When MnV2S4 (C2/m) is calculated with r2SCAN, the calculated band gap is 0.27 eV.
We ran r2SCAN+U on Ba₃NiGe₂O₈ (P-3m1) and found that its net magnetic moment is 0.00 μB/atom.
When fluorite-type PtGa2 (Fm-3m) is calculated with r2SCAN, the absorption of a small sphere in water (400 to 700 nm) is 31 μm²/μm³ and the absorption of a small sphere in water (700 to 1350 nm) is 1.6 μm²/μm³.
We ran r2SCAN on VNiB (Cmcm) and found that its resistivity times mean free path along worst axis is 22.3 ×10⁻¹⁶ Ω m².
When Y₃MgIn₄Te₈ (R-3m) is calculated with r2SCAN+rVV10, the interband ε2 (3 eV) is 15 and the interband ε2 (5 eV) is 10.
When BaRh₂Sn (Pmmn) is calculated with r2SCAN, the reflectance (450 nm) is 53 %, the reflectance (550 nm) is 48 %, the reflectance (633 nm) is 51 % and the reflectance (650 nm) is 51 %.
We ran r2SCAN on HfRh (Pm-3m) and found that its colour CIELAB (L*) is 65, its colour CIELAB (a*) is 24, its colour CIELAB (b*) is 7 and its colour CIELAB (C*) is 25.
We ran r2SCAN+U+rVV10 on CuFe2Cl6 (Cc) and found that its electron density of states mass is 15 m_e, its effective density of conduction states at 300 K is 1.4e+21 per cm³, its distance to the next conduction band of its spin is 2.07 eV, its hole mass is 17 m_e, its hole density of states mass is 12 m_e and its effective density of valence states at 300 K is 1e+21 per cm³.